First-principles data

Calculations on HfCl4 adsorbed on a full inhibitor layer of CF3C2H4SH (bound by CF3C2H4SH → C3H4SF3* + ½ H2; 5.7 per nm²) on Ru (0001), bare (1.57 nm² surface unit cell, gas-phase pressure of 10 Pa) with transition-state theory on r2SCAN+rVV10 (remark: not checked against measurements; with estimated vibrations) yield a log10 of the equilibrium fractional coverage of the molecular (non-dissociated) precursor state at 250 °C, ignoring its reactions of -10.2.

Calculations on the reaction O-H* + Ta(NtBu)(NMe2)3 → O-Ta(NHtBu)(NMe2)3* (Ta(NtBu)(NMe2)3 = (tert-butylimido)tris(dimethylamido)tantalum) at a full inhibitor layer of (dimethylamino)trimethylsilane (bound by SiMe3(NMe2) + H* → SiC3H9* + C2H7N; 2.8 per nm²) on amorphous SiO2 with 4.1 OH per nm² (1.45 nm² cell, gas at 10 Pa) with transition-state theory on HSE06-D3(BJ)//r2SCAN+rVV10 (remark: not checked against measurements; one patch of a glass that a learned potential made; the product can fall back, so it assumes a further step that takes 1 s; the slab has a lower form; with estimated vibrations) yield a log10 of the net turnover frequency in s⁻¹ at 150 °C, neglecting competing reactions of -33.2, a log10 of the net turnover frequency in s⁻¹ at 250 °C, neglecting competing reactions of -30.2 and a log10 of the net turnover frequency in s⁻¹ at 350 °C, neglecting competing reactions of -28.1.

With transition-state theory on optB88-vdW//r2SCAN+rVV10, we obtain for the reaction Co(C5H5)* + H2 → CoH(C5H5)* + H* (with that H on an atom that held the fragment) on TiN(111), with a full layer of O in the places of the next N, and H on one O in three, carrying the product of O-H* + CoCp2 → O-Co(C5H5)* + CpH (0.93 nm² surface unit cell, gas-phase pressure of 10 Pa) (remark: not checked against measurements; the precursor's own reaction is doubtful; the reference surface isn't in its lowest form; with estimated vibrations) a log10 of the rate constant from the adsorbed state in s⁻¹ at 250 °C of 4.5.

With transition-state theory on r2SCAN+rVV10, we obtain for the reaction AlMe2(OiPr) → AlMe(OiPr)* + Me* (AlMe2(OiPr) = isopropoxodimethylaluminium) at a full inhibitor layer of butanethiol (bound by BuSH → C4H9S* + ½ H2; 6.1 per nm²) on bare W(110) (1.48 nm² cell, gas at 10 Pa) (remark: not checked against measurements; a higher saddle may lie on the way; from a constrained structure, not a true saddle; the inhibitors move aside, over an unknown barrier; the product can fall back, so it assumes a further step that takes 1 s; with estimated vibrations) a log10 of the net turnover frequency in s⁻¹ at 150 °C, neglecting competing reactions of -43.5, a log10 of the net turnover frequency in s⁻¹ at 250 °C, neglecting competing reactions of -38.2 and a log10 of the net turnover frequency in s⁻¹ at 350 °C, neglecting competing reactions of -34.6.

With transition-state theory on rev-vdW-DF2//r2SCAN+rVV10, we obtain for the reaction MoO2Cl2 → MoO2Cl* + Cl* at a full inhibitor layer of aniline (bound by aniline → C6H6N* + H*; 1.7 per nm²), less one molecule per cell, on amorphous HfO$_{2}$ with no terminating surface groups (1.19 nm² surface unit cell, gas-phase pressure of 10 Pa) (remark: not checked against measurements; an upper limit; one patch of a glass that a learned potential made; the reference layer relaxed to a lower form; with estimated vibrations) a log10 of the reactive uptake coefficient at 400 °C of -0.3.

With optB88-vdW//r2SCAN+rVV10, we obtain for the reaction Ru(chd)(CO)3 → Ru(chd)(CO)2* + CO* (Ru(chd)(CO)3 = tricarbonyl(1,3-cyclohexadiene)ruthenium) at a full inhibitor layer of butanethiol (bound by BuSH → C4H9S* + ½ H2; 6.1 per nm²) on Cu (111), bare (1.48 nm² supercell) (remark: not checked against measurements; a surface atom is drawn up, over an unknown barrier; from a constrained structure, not a true saddle) a TS energy relative to separated reactants of 3.76 eV, an activation barrier relative to the adsorbed state of 4.29 eV and a change in transition-state energy on inhibition, inhibited minus uninhibited, most favourable site on each surface of 4.25 eV.